formula; symmetry; case; theory; remark; result
LaPdSb; F-43m, No. 216; -; hybrid DFT (HSE06); -; calculated energy band gap 0.6 eV
TaNb2W3; Amm2; -; DFT (r2SCAN); -; "unit-cell edge length a 4.543 Å; lattice parameter b 4.561 Å; unit cell dimension c 9.727 Å; theoretical density 15.13 g/cm^3; mean nearest-neighbor separation 2.765 Å"
omega-titanium; -; uniaxial strain ∥ [1-100]: -2.4%; vdW-DF-cx; doubtful: the average over energy may be far from the value at the Fermi level itself, and can even change the other way; density of states within about 0.2 eV of the Fermi energy 0.998 states/eV per atom
Ag₂CdGeSe₃Te; Cm, No. 8; +1.6% (010) biaxial strain; mBJ; -; calculated energy band gap 0.6 eV
Ca2AgIn; P4/mmm; -; DFT (r2SCAN); doubtful; average electron speed at the Fermi level 5.924 10⁵ m/s
Sr₃AsBr₃; Pm-3m, No. 221; -; r²SCAN+SOC; -; electron effective mass m* 0.41 m0
Pb₄STe₃; C2/m, No. 12; uniaxial strain ∥ [010]: -1.5%; DFT (r2SCAN); -; "d_max from Pb to its first coordination shell 3.263 Å; average Poisson strain 0.479 %"
Ti2NbMoN2; Imm2; -; PET-OMAD-S (machine-learned potential); -; K_0 193 GPa
RuRhGa₂; P4/mmm, No. 123; -; DFT (r2SCAN); -; K_0 222 GPa
MnZnGe; I4/mmm, No. 139; -; hybrid DFT (HSE06); -; "density of states within about 0.4 eV of the Fermi energy 0.207 states/eV per atom; spin polarisation of the electronic states near the Fermi level 22.31 %; largest on-site spin moment 4.107 μB"
Fe₃Sn₂Pb; P-6m2, No. 187; -; MACE-MPA-0 (machine-learned potential); -; "G_H 43.95 GPa; polycrystalline Young's modulus (Hill) 113.4 GPa; second-order elastic constant C11 171.4 GPa; second-order elastic constant C12 88.87 GPa; second-order elastic constant C13 39.66 GPa; second-order elastic constant C33 146.2 GPa"
HgZn₇Te₈; P3m1, No. 156; -; DFT (r2SCAN); -; "lowest zone-center optical phonon frequency (negative if imaginary) 17.39 cm-1; Tr(κ_L)/3 at 300 K 3.349 W m⁻¹ K⁻¹; lattice thermal conductivity perpendicular to the c axis at 300 K 4.142 W m⁻¹ K⁻¹; isotopically pure lattice thermal conductivity κ_pure at 300 K, averaged over x, y and z 3.446 W m⁻¹ K⁻¹"